Calculated properties

Compound & Space group & Functional & Remark & ΔH_mix relative to PbTe (Fm-3m) and PbS (Fm-3m) [meV per atom] \\
\hline
Pb4TeS3 & Pm-3m & MACE-MPA-0 (machine-learned potential) & doubtful: the cell and its end members may not have kept one structure & 70.23 \\
Pb4Te3S & Pm-3m & PBE & doubtful: it includes the strain energy of another functional's geometry & 57.51 \\
Pb2TeS & P4/mmm & HSE06 & doubtful: it includes the strain energy of another functional's geometry & 93.04 \\